First-principles data

Compound & Space group & Functional & Result \\
\hline
ordered Mg0.25Hg0.25Cd0.5S & Pmn2_1, no. 31 & r2SCAN+rVV10 & magnetic moment per atom 0.00 μ_B/atom \\
lanthanum iridium oxide La5Ir2O12 & C2/m, no. 12 & r²SCAN & cell volume per atom 15.4 Å^3/atom \\